hexagonal Al₃B₂₀Ti₇ (P6/mmm) was studied in r²SCAN, where its net magnetization equals 0.00 μ_B/atom. Within r2SCAN+rVV10, monoclinic Ag₈Cd₃GdInS₄Sn₃Te₁₂ (Pm) (remark: the magnetic order is undecided) is found to have a net magnetization of 0.22 μ_B/atom. Within r²SCAN, monoclinic CsLu₇Na₂O₁₂ (C2/m) is found to have a net magnetization of 0.00 μ_B/atom. Within r2SCAN+U, tetragonal Ca₃Fe₂Hf₂O₁₂Si (I4₁/acd) is found to have a net magnetization of 0.00 μ_B/atom. Within PBEsol, rhombohedral perovskite AlBiO₃ is found to have a net magnetization of 0.00 μ_B/atom. MgAgAs-type hafnium nickel stannide was studied in r2SCANh, where its net magnetization equals 0.00 μ_B/atom. Within r²SCAN, hexagonal Au₃CaCuSi₄Y₃ (P6̄m2) is found to have a net magnetization of 0.00 μ_B/atom. Within r²SCAN, cubic Ba₃GaO (Pm3̄m) is found to have a net magnetization of 0.15 μ_B/atom. Ti5B6 (Cmmm) was studied in r²SCAN, where its net magnetization equals 0.00 μ_B/atom. trigonal AuB₃Ti₂ (P3̄m1) was studied in r²SCAN, where its net magnetization equals 0.00 μ_B/atom. Within r2SCAN+rVV10, Ba2Zn2As2O (P-4m2) is found to have a net magnetization of 0.00 μ_B/atom. trigonal CuPt₂Si₂ (P3̄m1) was studied in r²SCAN, where its net magnetization equals 0.00 μ_B/atom. triclinic AlN₃₂RuSi₁₄ (P1) was studied in r²SCAN, where its net magnetization equals 0.00 μ_B/atom. Within r2SCAN+rVV10, SrSn3Se4 (R-3m) is found to have a net magnetization of 0.00 μ_B/atom. Tl2CuVSe4 (C2221) was studied in r2SCAN+rVV10, where its net magnetization equals 0.00 μ_B/atom. Within r2SCANh, monoclinic ordered Hg₀.₂₅Zn₀.₇₅Be₂Se₃ (Cm) is found to have a net magnetization of 0.00 μ_B/atom. Within r²SCAN, tetragonal Cd₃Ti₂V₂W (P4/mmm) is found to have a net magnetization of 0.00 μ_B/atom. Within r²SCAN, orthorhombic RuThY₂ (Pnma) is found to have a net magnetization of 0.00 μ_B/atom. CsBaZr2O6 (Fm-3m) was studied in r²SCAN, where its net magnetization equals 0.10 μ_B/atom. SrHf20S12 (P2/m) was studied in r²SCAN, where its net magnetization equals 0.00 μ_B/atom. orthorhombic AlMoTi₂ (Pmma) was studied in r²SCAN, where its net magnetization equals 0.00 μ_B/atom. hexagonal cobalt monogermanide (CoGe) (P6/mmm) was studied in r²SCAN, where its net magnetization equals 0.00 μ_B/atom. tetragonal La₂O₄Zn (I4/mmm) was studied in HSE06, where its net magnetization equals 0.00 μ_B/atom. Within r2SCAN+rVV10, rhombohedral Au₃Hf₄Pb₇Pt₇Sc₃Sn₃Th₃ (R3m) is found to have a net magnetization of 0.00 μ_B/atom. trigonal Br₆HfLi₂ (P3̄1m) was studied in HSE06+D3, where its net magnetization equals 0.00 μ_B/atom. rhombohedral ClGaMgS₂ (R3m) was studied in r2SCAN+rVV10, where its net magnetization equals 0.00 μ_B/atom. Within r²SCAN, ScHf6TaGe16 (P1) is found to have a net magnetization of 0.00 μ_B/atom. Within r²SCAN, monoclinic AuBiO₂ (P2₁/m) is found to have a net magnetization of 0.00 μ_B/atom. Within r²SCAN, antifluorite Be₂Si is found to have a net magnetization of 0.00 μ_B/atom. tetragonal CuNi₂Zn (P4/mmm) was studied in r²SCAN (remark: the magnetic order is undecided), where its net magnetization equals 0.00 μ_B/atom. Within r²SCAN, MgTiMoO6 (P3) is found to have a net magnetization of 0.00 μ_B/atom. Within vdW-DF3-opt2, tetragonal Ba₂Se₄Zr (I4/mmm) is found to have a net magnetization of 0.00 μ_B/atom.